DFT results

At the DFT (LDA) level, sodium scandium telluride (NaScTe$_2$) [P6$_3$/mmc, hexagonal] shows a second-order elastic constant C$_{33}$ of 65.60 GPa, a second-order elastic constant C$_{44}$ of 11.52 GPa, a Hill-averaged Poisson ratio of 0.300, a longitudinal sound velocity v$_l$ (polycrystalline) of 3.613 km/s, a polycrystalline transverse sound velocity of 1.930 km/s and a Debye temperature from elastic wave velocities of 212.7 K.

According to DFT-PBEsol, AsCs$_2$F$_6$K [Fm$\bar{3}$m, cubic] has a Hill-averaged Poisson ratio of 0.301, a longitudinal sound velocity v$_l$ (polycrystalline) of 3.689 km/s, a polycrystalline transverse sound velocity of 1.969 km/s and a Debye temperature from elastic wave velocities of 243.4 K.

According to DFT-PBEsol, silver aluminum indium selenide (AgAl$_3$In$_2$Se$_8$) [P$\bar{4}$, tetragonal] has an absorption edge at α = 10 μm⁻¹ of 2.423 eV, a reflectance at 589 nm of 26.95 %, a n at 589 nm of 3.142, an Im(ñ) at 589 nm of 0.222, a n at 193 nm of 1.881 and an Im(ñ) at 193 nm of 2.283.

At the MS-PBEl level, barium strontium niobium oxide (Ba$_3$SrNb$_2$O$_9$) [P$\bar{3}$m1, trigonal] (uniaxially strained by -1.2% along [11$\bar{2}$0]) (remark: doubtful: the result may have an error that comes from the set-up or the analysis) shows a CBM effective mass of 0.83 m_0.

Experiment gives CuAlS2 (chalcopyrite, I-42d) a band gap of 3.5 eV. According to PBE0, copper aluminum disulfide [R3m, rhombohedral] has a calculated minimum direct band gap of 1.557 eV and a median optical transition energy E$_{med}$ of 7.819 eV.

At the DFT-PBEsol level, scandium phosphide [P$\bar{6}$m2, hexagonal] (uniaxially strained by +3% along [11$\bar{2}$0]) shows a mean density of states in a window of roughly ±0.2 eV centred on E$_F$ of 0.208 states/eV per atom, an average Fermi velocity of 3.912 10⁵ m/s, an energy relative to the unstrained structure of 6.255 meV atom⁻¹ and a stress along the uniaxial loading direction (positive for tension) of 3.502 GPa.

According to vdW-DF2, lead tin mercury telluride (Pb$_2$SnHg$_2$Te$_5$) [R3m, rhombohedral] has a mean density of states in a window of roughly ±0.2 eV centred on E$_F$ of 0.229 states/eV per atom.

At the DFT-PBEsol level, MnFe$_3$PtCo intermetallic [Pmm2, orthorhombic] (remark: doubtful) shows an E$_{form}$ of 0.0 eV atom⁻¹.

At the HSE06+D3 level, hafnium tin selenide (HfSn$_2$Se$_6$) [R$\bar{3}$, rhombohedral] ((0001)-plane biaxial strain: +1%) shows a V/N of 27 Å3/atom.

At the DFT (LDA) level, Al$_2$As$_3$Ga$_5$Sb$_4$ [R3m, rhombohedral] (remark: doubtful: it includes the strain energy of another functional's geometry) shows an E$_{form}$ of -0.2 eV atom⁻¹.

According to DFT-PBEsol, Al$_3$BGaP$_5$ [Cm, monoclinic] (uniaxially strained by +2% along [001]) has a V/N of 19 Å3/atom.

According to DFT-r2SCAN, cubic Ba$_2$BiO$_6$Ta [Fm$\bar{3}$m, cubic] has a V/N of 16 Å3/atom.

At the HLE16 level, C$_5$H$_4$Br$_2$OS$_2$ [C2/c, monoclinic] (P = 1 GPa) shows a calculated E$_{gap}$ of 2.8 eV.

At the MS1 level, MnP-type MoAs [Pnma] (+2% biaxial strain in the (001) plane) shows a mean density of states in a window of roughly ±0.2 eV centred on E$_F$ of 0.544 states/eV per atom.

At the B3LYP level, carbon tetrafluoride [C2/c, monoclinic] shows a calculated minimum direct band gap of 12.10 eV.

At the DFT-r2SCAN level, indium gallium aluminum phosphide (In$_2$GaAlP$_4$) [R3m, rhombohedral] ((0001)-plane biaxial strain: +0.8%) shows a V/N of 23 Å3/atom.

At the HSE12s level, As$_4$Se$_5$ [P2$_1$/m, monoclinic] shows a calculated E$_{gap}$ of 2.1 eV.

According to DFT-r2SCAN, Rb2H4AsPO8 [C2] has a calculated minimum direct band gap of 5.157 eV.

According to PET-OMAD-S (machine-learned potential), Rb2WClI2Br3 [Fmm2] (+0.5% uniaxial strain along [100]) has a V/N of 33 Å3/atom.

According to rev-vdW-DF2, FeSCl [C2/m] has a density ρ of 3.918 g/cm3, an average distance from each atom to its closest neighbor of 2.252 angstrom, an a-axis length of 11.40 angstrom, a unit cell dimension b of 3.271 angstrom, a lattice constant c of 5.672 angstrom and a β angle of the conventional unit cell of 98.58 deg.

At the DFT-r2SCAN level, cesium nitrite [P3$_1$21, trigonal] shows a second-order elastic constant C$_{33}$ of 31.00 GPa, a second-order elastic constant C$_{44}$ of 5.67 GPa, a Hill-averaged Poisson ratio of 0.328, a longitudinal sound velocity v$_l$ (polycrystalline) of 2.791 km/s, a polycrystalline transverse sound velocity of 1.412 km/s and a Debye temperature from elastic wave velocities of 173.7 K.

According to PET-OMat-S (machine-learned potential), aluminum ruthenium nickel carbide (AlRuNi$_2$C) [P4/mmm, tetragonal] has an E$_{form}$ of -0.2 eV atom⁻¹.

According to QSGW, BaBiO$_6$ScSr [R3, rhombohedral] has a calculated E$_{gap}$ of 5.1 eV.

According to PET-MAD-S 1.6 (machine-learned potential), potassium lithium antimonide (K$_2$LiSb) [Cmcm, orthorhombic] (remark: without LO-TO splitting) has a highest phonon wavenumber at q = 0 (without LO–TO splitting) of 457 cm^-1.

At the DFT-r2SCAN level, iron cobalt nitride (Fe$_3$CoN$_4$) [P$\bar{4}$3m, cubic] ((001)-plane biaxial strain: +1.5%, cell clamped out of plane) shows an average distance from each atom to its closest neighbor of 1.836 angstrom, a shortest Fe nearest-neighbour distance of 1.830 angstrom and a distance from iron to the furthest atom in its first coordination sphere of 1.832 angstrom.

According to DFT-PBEsol, VMnAl$_2$ intermetallic [P4/mmm, tetragonal] ((001)-plane biaxial strain: -1.5%) has a V/N of 13 Å3/atom.

According to DFT-r2SCAN, chromium palladium phosphide (CrPdP) [P$\bar{6}$2m, hexagonal] (moments aligned ↑↑↓) has a mean density of states in a window of roughly ±0.2 eV centred on E$_F$ of 0.559 states/eV per atom, a spin polarization around the Fermi energy of -9.01 %, a max. atomic spin moment m$_s$ of 3.219 μB and an energy relative to the ferromagnetically initialized state of 213.4 meV per Cr atom.

At the DFT-PBEsol level, TiCo$_4$Cu intermetallic [F$\bar{4}$3m, cubic] (remark: without LO-TO splitting) shows a highest phonon wavenumber at q = 0 (without LO–TO splitting) of 434 cm^-1.

According to DFT-HSE06, lanthanum yttrium lutetium oxide (La$_3$YLu$_2$O$_9$) [P3m1, trigonal] (uniaxially strained by +0.5% along [0001]) has a strain averaged over the two transverse directions of -0.122 %.

At the DFT (LDA) level, ordered Si$_{0.5}$Ge$_{0.5}$S$_2$ [I$\bar{4}$, tetragonal] ((100)-plane biaxial strain: -1%) shows a calculated E$_{gap}$ of 2.4 eV.

According to DFT-PBEsol, Sc$_3$CoPt$_2$ intermetallic [P4/mmm, tetragonal] ((001)-plane biaxial strain: -0.75%) has a V/N of 16 Å3/atom.

According to DFT-r2SCAN, Al$_7$As$_6$GaP$_2$ [Pmm2, orthorhombic] has a density ρ of 3.596 g/cm3, an average distance from each atom to its closest neighbor of 2.416 angstrom, an a-axis length of 3.976 angstrom, a unit cell dimension b of 7.954 angstrom, a lattice constant c of 11.24 angstrom and a ⟨d⟩ from the Al site to its 4 NNs of 2.433 angstrom.